Within r2SCAN, α-Ge is found to have a VRH shear modulus G of 54.11 GPa, an E_Hill of 129.4 GPa, a c11 of 125.3 GPa, a c12 of 43.85 GPa and a c44 of 65.42 GPa. Measurements on Ge (Fd-3m) find a shear modulus of 53.82 GPa (cubic, 298 K), a Young's modulus of 130.3 GPa (298 K, quasi-isotropic), a C11 of 129 GPa (single crystal, 300 K), a C12 of 48.26 GPa (diamond, single crystal, 298 K, adiabatic) and a C44 of 68.3 GPa (single crystal, 300 K). Within PET-OMAD-S (machine-learned potential), Sr3Hf3Al16 (space group No. 12) is found to have a VRH shear modulus G of 37.73 GPa, an E_Hill of 95.10 GPa, a Poisson's ratio νH in the Hill approximation of 0.260, a longitudinal sound speed in the polycrystalline material of 5.024 km s⁻¹, an aggregate shear-wave velocity VS of 2.860 km s⁻¹ and a Debye temperature ΘD from the average sound velocity of 347.9 K. PTaO4 (space group No. 63) was studied in SevenNet-0 (machine-learned potential), where its VRH shear modulus G equals 61.52 GPa and its E_Hill equals 156.7 GPa. InP (space group No. 186) (on the lattice of InAs) was studied in PBE (remark: doubtful), where its VRH shear modulus G equals 26.52 GPa, its E_Hill equals 62.85 GPa, its c11 equals 71.57 GPa, its c12 equals 19.28 GPa, its c13 equals 8.86 GPa and its c33 equals 82.22 GPa. Experiment gives unstrained InP (F-43m) a shear modulus of 33 GPa and a Young's modulus of 89 GPa. Within SevenNet-l3i5 (machine-learned potential), Cs2HgInBr6 (space group No. 123) is found to have a VRH shear modulus G of 8.54 GPa, an E_Hill of 22.50 GPa, a c11 of 39.25 GPa, a c12 of 14.03 GPa, a c13 of 11.27 GPa and a c33 of 33.94 GPa. Within MACE-MPA-0+D3(BJ) (machine-learned potential), K3TaSb2O9 (space group No. 164) is found to have a VRH shear modulus G of 111.4 GPa, an E_Hill of 270.6 GPa, a c11 of 302.2 GPa, a c12 of 79.67 GPa, a c13 of 93.35 GPa and a c33 of 285.1 GPa. ordered CaZr0.5Ti0.5O3 (space group No. 123) was studied in MACE-MPA-0 (machine-learned potential), where its VRH shear modulus G equals 85.80 GPa, its E_Hill equals 220.2 GPa, its c11 equals 280.6 GPa, its c12 equals 139.9 GPa, its c13 equals 89.26 GPa and its c33 equals 322.9 GPa. SnPtS4 (space group No. 10) was studied in PET-OMat-S+D3(BJ) (machine-learned potential), where its VRH shear modulus G equals 31.43 GPa, its E_Hill equals 77.41 GPa and its Poisson's ratio νH in the Hill approximation equals 0.231. ordered InP0.8As0.2 (space group No. 44) was studied in PBE, where its VRH shear modulus G equals 29.90 GPa and its E_Hill equals 76.31 GPa. Within PBEsol, InAlO3 (space group No. 194) is found to have a VRH shear modulus G of 91.21 GPa, an E_Hill of 237.0 GPa, a c11 of 298.4 GPa, a c12 of 151.6 GPa and a c13 of 138.6 GPa. ScBi2RuO6 (space group R3) was studied in SevenNet-l3i5 (machine-learned potential), where its VRH shear modulus G equals 38.83 GPa, its E_Hill equals 104.8 GPa, its c11 equals 198.5 GPa, its c12 equals 123.6 GPa, its c13 equals 90.39 GPa and its c33 equals 112.4 GPa. B1 CsI was studied in PET-OMAD-S+D3(BJ) (machine-learned potential), where its VRH shear modulus G equals 4.17 GPa, its E_Hill equals 11.22 GPa, its c11 equals 32.29 GPa, its c12 equals 1.87 GPa, its c44 equals 1.03 GPa and its Poisson's ratio νH in the Hill approximation equals 0.344. Experimentally, CsI (CsCl type, Pm-3m) has a shear modulus of 7.37 GPa (286 K, Hill average from single-crystal constants, ultrasonic pulse). Experimentally, CsI (cubic, Pm-3m) has a Young's modulus of 18 GPa (polycrystal, 293 K) and a Poisson's ratio of 0.27 (polycrystal, 293 K).